{"formula": "Ge₃SSeTe₄", "sg": "P3m1", "xc": "BEEF-vdW", "remark": "doubtful: it relaxed to a cell whose proportions differ from the given one's by over 8%", "density of states within about 0.2 eV of the Fermi level [states/eV per atom]": 0.607}